Simulation summary

At the HSE06+D3(BJ) level, a sheet of Ga4Se3S (C2/m) (1 layer) shows a calculated E_gap of 2.98 eV.

According to HISS, the (11-20) surface of trigonal ordered Cd0.75Hg0.25Te (P3m1) (6.9 Å film) has a calculated E_gap of 2.57 eV. In the lab, Cd0.75Hg0.25Te (alloy, F-43m) shows an optical gap of 1.15 eV (film, electrodeposited as x = 0.72, annealed at 300 C with Hg loss, optical absorption).

According to HSE, the (110) surface of TaNbMoMn (F-43m) (8.8 Å film) has a calculated E_gap of 0.00 eV.

At the r²SCAN level, the (010) surface of Ta3Mo (Immm) (6.9 Å film) shows a calculated E_gap of 0.00 eV.